Computed values

(100) facet of HfF4, ligand transfer F* + WCl6 → Cl* + WFCl5, which hands Cl to a top Hf atom (originally bonded to 6 F), 1.52 nm² slab cell by ωB97M-V//r2SCAN+rVV10 (remark: not checked against measurements) => ΔE of the deepest bound state found vs. the separated reactants -1.10 eV, energy of the separated products relative to the most strongly bound state found 1.04 eV